Calculated properties

InAl5N5As (space group P3m1), S substituting for N (site 1 of 5), 1 in 15 by HISS -> density of states within about 0.4 eV of the Fermi energy 0.077 states/eV per atom
HfTi$_9$Ge$_6$ (space group P312), $\mathrm{V_{Ti}}^{0}$ (site 4 of 4), 32-atom supercell by DFT (PBEsol) -> density of states within about 0.4 eV of the Fermi energy 0.767 states/eV per atom
Mg$_5$PtZn$_4$ (space group P4/mmm) by r2SCAN+SOC -> density of states within about 0.4 eV of the Fermi energy 0.281 states/eV per atom
Ti$_4$AlN$_2$O (space group Amm2) by r2SCAN+rVV10 -> density of states within about 0.4 eV of the Fermi energy 0.456 states/eV per atom
Ge$_7$C$_5$ (space group Cm) by HSE06 hybrid DFT (remark: doubtful) -> density of states within about 0.4 eV of the Fermi energy 0.087 states/eV per atom
Heusler TiPd$_2$Sn, $\mathrm{Ag_{Pd}}$, 1 out of 16 by DFT (PBEsol) -> density of states within about 0.4 eV of the Fermi energy 0.661 states/eV per atom
SrNiGe$_2$ (space group R-3m), $\mathrm{V_{Sr}}^{0}$, 32-atom supercell by r2SCAN meta-GGA -> density of states within about 0.4 eV of the Fermi energy 0.387 states/eV per atom
ScZn$_2$ (space group P6$_3$/mmc) by vdW-DF-C09 -> density of states within about 0.4 eV of the Fermi energy 0.840 states/eV per atom
CaY$_2$ZrP$_4$ (space group P2/m), $\mathrm{V_{Y}}^{0}$ (site 2 of 2), 32-atom supercell by r2SCAN+D3(BJ) -> density of states within about 0.4 eV of the Fermi energy 0.356 states/eV per atom
Au$_5$AgSb (space group P4/mmm), $\mathrm{V_{Ag}}^{0}$, 28-atom supercell by DFT (PBEsol) -> density of states within about 0.4 eV of the Fermi energy 0.367 states/eV per atom
HfRu$_2$FeC (space group C2/m) by vdW-DF2 -> density of states within about 0.4 eV of the Fermi energy 0.495 states/eV per atom
Hf$_2$Si (space group I4/mcm), $\mathrm{Nb_{Hf}}$, x_Nb = 6.25% by DFT (PBEsol) -> density of states within about 0.4 eV of the Fermi energy 0.447 states/eV per atom